Simulation summary

We ran DFT (r2SCAN) on Pb3ZnS3Te in R3m and found that its hole mass (harmonic mean over directions) is 0.492 m_e. When wolframite-type MoMgO4 is calculated with rVV10 (remark: doubtful), the hole mass (harmonic mean over directions) is 3.021 m_e. We ran DFT (r2SCAN) on Li3PSSe3 in Cm and found that its hole mass (harmonic mean over directions) is 1.104 m_e. When ZnSiGeO5 in C2/c is calculated with DFT (PBEsol) (remark: doubtful), the hole mass (harmonic mean over directions) is 2.438 m_e. When SnAl2CaO6 in R3 is calculated with r²SCAN+D3(BJ) (remark: doubtful), the hole mass (harmonic mean over directions) is 2.576 m_e. We ran HLE17 on Ca2TeF2 in I4/mmm and found that its hole mass (harmonic mean over directions) is 0.617 m_e. When ordered Ag2SnSe1.5S0.5Te in P1 is calculated with hybrid DFT (HSE06), the hole mass (harmonic mean over directions) is 0.249 m_e and the energy of mixing from Ag2SnSe2Te and Ag2SnS2Te in the Cmc21 structure is 0.117 meV/atom. When WBi6O12 in R-3 is calculated with r²SCAN+D3(BJ), the hole mass (harmonic mean over directions) is 1.054 m_e. We ran DFT (r2SCAN) on MgZn3Se4 in P-43m and found that its hole mass (harmonic mean over directions) is 0.340 m_e. We ran WC on Sc2O2S in P-3m1 and found that its hole mass (harmonic mean over directions) is 0.687 m_e. We ran DFT (PBEsol) on SnMg3BaN4 in Cm (remark: doubtful) and found that its hole mass (harmonic mean over directions) is 0.983 m_e. When ordered In0.25Ga0.25Al0.5Sb in P-4m2 is calculated with TASK, the hole mass (harmonic mean over directions) is 0.166 m_e. When Sn2Sb2Te5 in P-3m1 is calculated with r²SCAN+rVV10, the hole mass (harmonic mean over directions) is 0.097 m_e. When Zn5MgSe4Te2 in P31m is calculated with DFT (r2SCAN), the hole mass (harmonic mean over directions) is 0.326 m_e. When SnCaSrO4 in Pmc21 is calculated with DFT (r2SCAN) (remark: doubtful), the hole mass (harmonic mean over directions) is 2.661 m_e. When ordered Rb2PdSe0.5S1.5 in Cm is calculated with DFT (PBEsol) (remark: doubtful), the hole mass (harmonic mean over directions) is 1.442 m_e. When In2Sr2O5 in P4/mmm is calculated with DFT (r2SCAN) (remark: doubtful), the hole mass (harmonic mean over directions) is 0.826 m_e. When AuLaS2 in P21/m is calculated with PBEsol+D3, the hole mass (harmonic mean over directions) is 0.395 m_e. We ran DFT (r2SCAN) on ZnSr2O3 in Immm (remark: doubtful: two programs disagree under PBEsol) and found that its hole mass (harmonic mean over directions) is 1.026 m_e. When Co3KCs2Se6 in C2/m is calculated with PBEsol+U, the hole mass (harmonic mean over directions) is 0.436 m_e and the energy of mixing from KCoSe2 and CsCoSe2 in the R-3m structure is 7.825 meV/atom. We ran DFT (r2SCAN) on MgSnPAs in Cc and found that its hole mass (harmonic mean over directions) is 0.255 m_e. We ran r²SCAN+rVV10 on Ruddlesden–Popper Cd2Cs3Cl7 (remark: doubtful) and found that its hole mass (harmonic mean over directions) is 1.049 m_e. We ran DFT (r2SCAN) on SnGe2Se6 in C2/c (remark: doubtful) and found that its hole mass (harmonic mean over directions) is 0.897 m_e. We ran r²SCAN+D3(BJ)-ATM on SnHg2CdTe4 in I-4 and found that its hole mass (harmonic mean over directions) is 0.645 m_e. When Bi4SnSe7 in P-3m1 is calculated with DFT (LDA) (remark: doubtful: the gap is so narrow that the bands may be inverted), the hole mass (harmonic mean over directions) is 0.186 m_e. When CaGeF6 in Fm-3m is calculated with DFT (PBEsol) (remark: doubtful), the hole mass (harmonic mean over directions) is 4.465 m_e. When PbSrCl4 in R-3m (SL with (m, n) = (1, 1)) is calculated with v2-sregTM (remark: doubtful), the hole mass (harmonic mean over directions) is 1.101 m_e. When Pt3SnS8 in C2/m is calculated with r²SCAN+D3(BJ)-ATM (remark: doubtful), the hole mass (harmonic mean over directions) is 0.991 m_e. When LaY4LiS8 in I-4 is calculated with DFT (r2SCAN), the hole mass (harmonic mean over directions) is 0.635 m_e and the highest zone-centre vibration of the computed cell is 312.3 cm⁻¹. We ran AK13 on Ga5In2P3As4 in R3m and found that its hole mass (harmonic mean over directions) is 0.214 m_e. We ran DFT (PBEsol) on ordered Na0.5Li1.5Te in P-4m2 and found that its hole mass (harmonic mean over directions) is 0.528 m_e, its shear modulus (Hill average) is 14.45 GPa, its Young's modulus (Hill average) is 36.39 GPa, its elastic constant C11 is 46.19 GPa and its elastic constant C12 is 13.32 GPa. We ran BEEF-vdW on PbSnAu2Ag2O4 in C2 and found that its hole mass (harmonic mean over directions) is 0.627 m_e and its energy of mixing from AgAuPbO2 and AgAuSnO2 in the C2/c structure is -2.879 meV/atom.